Simulation summary

Q: What does DFT-r2SCAN give for the La-Au-In compound La₂Au₂In₃ in C2/m?
A: The La 5d orbital occupancy per atom is 2.2, the occupied La 5d band centre relative to EF is -2.11 eV, the La 4f orbital occupancy per atom is 0.2, the occupied La 4f band centre relative to EF is -1.69 eV, the Au 5d orbital occupancy per atom is 9.5 and the occupied Au 5d band centre relative to EF is -4.90 eV.

Task: estimate the DFT-r2SCAN result for the Ca-Pd compound Ca₅Pd₄ in Pnma.
Answer: Pd 4d orbital occupancy per atom 9.7 and occupied Pd 4d band centre relative to EF -2.77 eV

Q: What does r2SCAN+rVV10 give for Rb₃PaPo₄ in Cmmm?
A: The Rb 4p orbital occupancy per atom is 6.0, the occupied Rb 4p band center relative to the valence band maximum is -11.25 eV, the Pa 6d orbital occupancy per atom is 2.7, the occupied Pa 6d band center relative to the valence band maximum is -2.67 eV, the Pa 5f orbital occupancy per atom is 1.7 and the occupied Pa 5f band center relative to the valence band maximum is -0.91 eV.

Task: estimate the DFT-r2SCAN result for Ba6Ru3O12Cl2 in P-3m1.
Answer: Ba 5p orbital occupancy per atom 5.9, occupied Ba 5p band center relative to the valence band maximum -12.17 eV, Ru 4d orbital occupancy per atom 5.7, occupied Ru 4d band center relative to the valence band maximum -4.40 eV, O 2p orbital occupancy per atom 5.0 and occupied O 2p band center relative to the valence band maximum -3.34 eV

Task: estimate the DFT-r2SCAN result for Pd8SbTe2 in C2/m.
Answer: Te 5s orbital occupancy per atom 1.7, occupied Te 5s band centre relative to EF -12.76 eV, Te 5p orbital occupancy per atom 4.0 and occupied Te 5p band centre relative to EF -5.07 eV

Task: estimate the DFT-r2SCAN result for the Au-In-Ga compound AuInGa₂ in P2₁/m.
Answer: Au 5d orbital occupancy per atom 9.5, occupied Au 5d band centre relative to EF -5.47 eV, In 5s orbital occupancy per atom 1.2, occupied In 5s band centre relative to EF -5.07 eV, In 5p orbital occupancy per atom 1.8 and occupied In 5p band centre relative to EF -4.17 eV

Q: What does DFT-r2SCAN give for LaIrGa4 in Cmcm?
A: The La 5d orbital occupancy per atom is 2.3, the occupied La 5d band centre relative to EF is -2.65 eV, the La 4f orbital occupancy per atom is 0.2, the occupied La 4f band centre relative to EF is -1.66 eV, the Ir 5d orbital occupancy per atom is 8.0 and the occupied Ir 5d band centre relative to EF is -2.93 eV.

Q: What does r2SCAN+rVV10 give for SrAg₂SnSe₂S₂ in C2?
A: The Ag 4d orbital occupancy per atom is 9.8, the occupied Ag 4d band center relative to the valence band maximum is -4.48 eV, the Sn 5s orbital occupancy per atom is 1.2, the occupied Sn 5s band center relative to the valence band maximum is -9.73 eV, the Sn 5p orbital occupancy per atom is 2.0 and the Se 4p orbital occupancy per atom is 4.8.

Q: What does DFT-r2SCAN give for the Ti-Mo-Ni compound Ti₂Mo₂Ni in I4/mmm?
A: The Ti 3d orbital occupancy per atom is 2.8, the occupied Ti 3d band centre relative to EF is -2.11 eV, the Mo 4d orbital occupancy per atom is 5.3, the occupied Mo 4d band centre relative to EF is -2.49 eV, the Ni 3d orbital occupancy per atom is 8.8 and the occupied Ni 3d band centre relative to EF is -2.51 eV.

Q: What does DFT-r2SCAN give for the potassium silver lead oxide K₃AgPb₂O₆ in C2/m?
A: The Pb 6p orbital occupancy per atom is 0.9, the occupied Pb 6p band center relative to the valence band maximum is -3.92 eV, the O 2p orbital occupancy per atom is 5.0 and the occupied O 2p band center relative to the valence band maximum is -2.59 eV.

Q: What does DFT-r2SCAN give for the nickel ruthenium zinc carbide Ni₂RuZnC in P4/mmm?
A: The C 2p orbital occupancy per atom is 3.4 and the occupied C 2p band centre relative to EF is -5.93 eV.

Q: What does DFT-r2SCAN give for the zirconium zinc gallium nitride Zr₄ZnGaN₂ in P-6m2?
A: The Ga 4p orbital occupancy per atom is 2.2, the occupied Ga 4p band centre relative to EF is -2.31 eV, the N 2p orbital occupancy per atom is 4.0 and the occupied N 2p band centre relative to EF is -5.26 eV.

Q: What does DFT-r2SCAN give for the Mo-Cr compound Mo₃Cr₅ in Cmmm?
A: The Mo 4d orbital occupancy per atom is 5.2, the occupied Mo 4d band centre relative to EF is -2.85 eV, the Cr 3d orbital occupancy per atom is 5.0 and the occupied Cr 3d band centre relative to EF is -2.34 eV.

Task: estimate the r2SCAN+U+rVV10 result for the rubidium tin vanadium bromide RbSn₂VBr₈ in P-1.
Answer: Rb 4p orbital occupancy per atom 6.0, occupied Rb 4p band center relative to the valence band maximum -9.96 eV, Sn 5s orbital occupancy per atom 1.9, occupied Sn 5s band center relative to the valence band maximum -4.84 eV, Sn 5p orbital occupancy per atom 1.5 and V 3d orbital occupancy per atom 3.5

Task: estimate the DFT-r2SCAN result for the Ti-Rh-Pt compound Ti₅RhPt₄ in P4/mmm.
Answer: Ti 3d orbital occupancy per atom 2.8, occupied Ti 3d band centre relative to EF -2.18 eV, Rh 4d orbital occupancy per atom 8.3, occupied Rh 4d band centre relative to EF -3.21 eV, Pt 5d orbital occupancy per atom 8.9 and occupied Pt 5d band centre relative to EF -4.20 eV

Task: estimate the DFT-r2SCAN result for the cesium hafnium molybdenum oxide Cs₈HfMo₆O₂₄ in C2/m.
Answer: O 2p orbital occupancy per atom 4.8 and occupied O 2p band center relative to the valence band maximum -1.57 eV

Q: What does DFT-r2SCAN give for the La-Ru-In compound La₂RuIn₃ in P6₃/mmc?
A: The In 5s orbital occupancy per atom is 1.0, the occupied In 5s band centre relative to EF is -5.82 eV, the In 5p orbital occupancy per atom is 2.1 and the occupied In 5p band centre relative to EF is -2.56 eV.

Task: estimate the DFT-r2SCAN result for LaYCo10 in Pmmm.
Answer: Co 3d orbital occupancy per atom 7.7 and occupied Co 3d band centre relative to EF -2.74 eV

Task: estimate the DFT-r2SCAN result for NaTaSeS in P6₃mc.
Answer: Ta 5d orbital occupancy per atom 4.0, occupied Ta 5d band center relative to the valence band maximum -3.38 eV, Se 4p orbital occupancy per atom 4.6, occupied Se 4p band center relative to the valence band maximum -4.40 eV, S 3p orbital occupancy per atom 4.7 and occupied S 3p band center relative to the valence band maximum -4.79 eV

Task: estimate the DFT-r2SCAN result for Sr3Mg3Ag8 in Immm.
Answer: Ag 4d orbital occupancy per atom 9.9 and occupied Ag 4d band centre relative to EF -5.00 eV

Q: What does DFT-r2SCAN give for ScPtAl5 in P4/mmm?
A: The Sc 3d orbital occupancy per atom is 2.2, the occupied Sc 3d band centre relative to EF is -2.36 eV, the Pt 5d orbital occupancy per atom is 9.0, the occupied Pt 5d band centre relative to EF is -5.28 eV, the Al 3p orbital occupancy per atom is 2.2 and the occupied Al 3p band centre relative to EF is -4.06 eV.

Q: What does DFT-r2SCAN give for CuAl in P6/mmm?
A: The Cu 3d orbital occupancy per atom is 9.7, the occupied Cu 3d band centre relative to EF is -4.15 eV, the Al 3p orbital occupancy per atom is 2.4 and the occupied Al 3p band centre relative to EF is -3.66 eV.

Task: estimate the DFT-r2SCAN result for the magnesium cobalt zinc boride Mg₂Co₅ZnB₂ in P4/mbm.
Answer: Co 3d orbital occupancy per atom 8.0, occupied Co 3d band centre relative to EF -1.96 eV, Zn 3d orbital occupancy per atom 9.9, occupied Zn 3d band centre relative to EF -7.20 eV, B 2p orbital occupancy per atom 2.9 and occupied B 2p band centre relative to EF -4.28 eV

Task: estimate the r2SCAN+rVV10 result for C₁₄H₁₆MgN₂O₁₂ in P-1.
Answer: N 2p orbital occupancy per atom 1.9, occupied N 2p band center relative to the valence band maximum -7.76 eV, H 1s orbital occupancy per atom 0.5, occupied H 1s band center relative to the valence band maximum -5.76 eV, C 2p orbital occupancy per atom 2.7 and occupied C 2p band center relative to the valence band maximum -4.33 eV